First-principles data

Formula, Space group, System, Theory, Result
hunchunite (PbAu2), -, -1.5% biaxial strain parallel to (001), AM05, "energy relative to the unstrained cell 3.659 meV/atom; mean in-plane stress, positive in tension -1.410 GPa"
Pd2Si5GeP4, "P1, triclinic", -1.5% [010] uniaxial strain, DFT (r2SCAN), "energy relative to the unstrained cell 2.294 meV/atom; uniaxial stress, positive in tension -2.819 GPa"